We ran r²SCAN on AsB3InPSb2 (space group I212121, no. 24) and found that its crystallographic density Dx is 5.523 g/cm^3, its mean NN distance is 2.216 Å, its lattice constant a is 5.234 Å, its lattice constant b is 5.234 Å, its lattice parameter c is 21.80 Å and its ⟨d⟩ from the B site to its 4 NNs is 2.230 Å.
We ran GFN1-xTB (tight binding) on Ir7Sb (space group Fm-3m, no. 225) (remark: without LO-TO splitting) and found that its highest optical phonon frequency at Γ is 221 cm^-1.
When NbV2O6 (space group P42/mnm) is calculated with r²SCAN, the formation energy is -2.80 eV atom⁻¹.
We ran PET-MAD-S 1.6 (machine-learned potential) on Cs2TiClBr5 (space group I4mm) and found that its average volume per atom is 34.2 Å³ per atom.
We ran r²SCAN on La4P2SbSe (space group P2/m, no. 10) and found that its crystallographic density Dx is 5.695 g/cm^3, its mean NN distance is 3.057 Å, its lattice constant a is 7.562 Å, its lattice constant b is 4.372 Å, its lattice parameter c is 7.645 Å and its lattice angle β of the conventional cell is 109.3 deg.
When Ir3Sc4 (space group R-3m, no. 166) (ε = +1% along [11-20], all other strain components zero) is calculated with HSE, the computed band gap Eg is 0.00 eV.
We ran DFT-LDA on CuInLi2 (space group F-43m, no. 216) and found that its formation energy is -0.23 eV atom⁻¹.
When tungsten (space group Im-3m, no. 229) is calculated with N12, the density of states N(E) averaged over approximately EF ± 0.4 eV is 0.490 states/eV per atom and the Γ-point frequency of the computational cell's topmost phonon branch is 176.7 cm^-1.
When α-Bi2O5Se ([001]–[100] shear strain: +5.4%) is calculated with HSE06+D3(BJ), the computed band gap Eg is 4.10 eV.
We ran r²SCAN on MnNbO3 (space group R-3, no. 148) and found that its net magnetic moment μ is 0.80 μ_B/atom.
We ran HISS on S3SeVW (space group P3m1, no. 156) (at 2 gigapascals) and found that its largest atomic spin magnetic moment is 1.183 μB.
Experimentally, unstrained GeO2 (hexagonal, quartz type, P3121) has a band gap of 6.6 eV. We ran ωB97X on hexagonal germania (uniaxially strained by +1.5% along [1-100]) and found that its computed band gap Eg is 10.52 eV.
We ran r²SCAN on As4Li2Sr3Zn2 (space group P-3m1, no. 164) and found that its computed band gap Eg is 0.33 eV.
We ran BLYP on Cd6S3Se4Sn (space group Cm, no. 8) (biaxially strained by -1% in the (001) plane) and found that its density of states N(E) averaged over approximately EF ± 0.4 eV is 0.074 states/eV per atom.
When zinc-blende lead telluride (space group F-43m, no. 216) is calculated with MACE-MPA-0 (machine-learned potential) (remark: doubtful: the cell is unstable against strain in DFT), the elastic constant C11 is 23.32 GPa, the elastic constant C12 is 22.71 GPa and the elastic constant C44 is -3.06 GPa.
When Na2O4Pt3 (space group Immm, no. 71) (same cell size and shape as Na2Pd3O4) is calculated with HSE, the computed lowest direct bandgap is 1.808 eV.
We ran PBEsol+SOC on rhenium hexachloride (space group P-31m, no. 162) (biaxially strained by +1% in the (0001) plane) and found that its density of states N(E) averaged over approximately EF ± 0.2 eV is 0.683 states/eV per atom, its largest atomic spin magnetic moment is 0.545 μB and its highest atom-resolved orbital moment mL in absolute value is 0.171 μB.
We ran rVV10 on C6H12N2O4Sn (space group C2/c) and found that its average volume per atom is 9.5 Å³ per atom.
We ran HSEsol on Ge2HfNi4Si2Zr2 (space group Immm, no. 71) and found that its density of states N(E) averaged over approximately EF ± 0.4 eV is 0.269 states/eV per atom.
When barium dititanate (space group C2/m, no. 12) ([100]–[010] shear strain: +2.25%) is calculated with HSE, the computed lowest direct bandgap is 4.108 eV.
We ran PET-OMAD-S (machine-learned potential) on Ga4As3Sb (space group P-43m) and found that its bulk modulus B is 60 GPa.
We ran r²SCAN on Ga2ScAl3N4P2 (space group Cm) and found that its formation energy is -0.84 eV atom⁻¹.
Measurements on unstrained SrTiO3 (Pm-3m) find a density of 5.1 g/cm³. We ran GGA-PBEsol on SrTiO3 (space group I4/m) (-1% biaxial strain in the (001) plane) and found that its lattice constant a is 12.09 Å, its lattice parameter c is 3.740 Å, its crystallographic density Dx is 4.460 g/cm^3, its mean NN distance is 1.933 Å, its shortest Ti nearest-neighbour distance is 1.791 Å and its d_max from Ti to its first coordination shell is 1.940 Å.
We ran SCAN on CaF6Mn (space group P312, no. 149) and found that its formation energy is -3.28 eV atom⁻¹.
We ran evGW0@r2SCAN on AlCuGa4Te8 (space group P-42m, no. 111) (remark: doubtful) and found that its computed band gap Eg is 0.78 eV.
When Au2InSb (space group P4/mmm, no. 123) (ε = +1% along [100], all other strain components zero) is calculated with PET-MAD-S 1.6 (machine-learned potential), the E_strained − E_unstrained is 0.619 meV/atom and the applied uniaxial stress (σ > 0 for tension) is 0.850 GPa.
We ran PBEsol+DMFT on Al2Co3Cu (space group P3m1, no. 156) (at 4.5 gigapascals) and found that its computed band gap Eg is 0.00 eV.
When RbAu2PSe4 (space group I222) (+2.25% biaxial strain in the (001) plane) is calculated with DD-r2SCANH+SOC, the computed band gap Eg is 2.69 eV.
We ran HSE on ordered Be2ZnSe2.5Te0.5 (space group P3m1, no. 156) ((0001) plane strained biaxially by +1%, remaining dimensions unchanged) and found that its mean NN distance is 2.295 Å, its shortest Te nearest-neighbour distance is 2.398 Å and its d_max from Te to its first coordination shell is 2.640 Å.
When In2BiTe (space group P4/mmm) (on the lattice of In2BiSe) is calculated with HISS, the computed band gap Eg is 0.00 eV.
We ran DFT-LDA on C2H18CdN2O12S2 (space group P-1) (at 1 GPa) (remark: doubtful) and found that its harmonic mean of the directional hole effective masses is 4.292 mₑ.
When Ni4Pd5 (space group Immm, no. 71) (collinear AFM, moments changing sign from one (100) plane to the next) is calculated with GGA-PBEsol, the density of states N(E) averaged over approximately EF ± 0.4 eV is 1.816 states/eV per atom, the largest atomic spin magnetic moment is 0.615 μB and the E − E(FM start) is 59.92 meV per Ni atom.